First-principles data

Hf3N4 (space group R-3m) was studied in r²SCAN+rVV10, where its formation energy equals -1.87 eV per atom.